Calculated properties

GaN channel with an a-Nd₀.₉Zr₀.₁O₁.₁₃N₀.₂₈ dielectric by r2SCAN (remark: a learned potential made the glass) -> density ρ of the insulating film 6.35 g/cm^3, ε_∞ of the gate dielectric 4.69